Simulation summary

BaLaTe2 (P63/mmc) | r²SCAN+rVV10 | average Bader volume of Ba: 30.7 Å³ | average Bader volume of La: 25.0 Å³ | average Bader volume of Te: 47.5 Å³
CuMnSb2 (P-3m1) | r²SCAN | number of 5p electrons per antimony atom in filled states: 3.7 | occupied Sb 5p band centre relative to E_F: -3.32 eV
MgFeIr2 (Fm-3m) | r²SCAN | magnitude of the spin contribution to the iron magnetic moment in the presence of SOC: 3.40 μB | magnitude of the spin contribution to the iridium magnetic moment in the presence of SOC: 0.45 μB | total spin magnetization with SOC: 4.15 μB per formula unit
CHfNTa (R3m) | r²SCAN | ω_p: 6.96 eV | rms band velocity at the Fermi level: 8.64 ×10⁵ m/s | product of resistivity and mean free path: 9.20 ×10⁻¹⁶ Ω m² | minimum plasma frequency: 5.36 eV | largest intraband plasma frequency: 7.64 eV | resistivity–mean free path product along the best axis: 7.81 ×10⁻¹⁶ Ω m²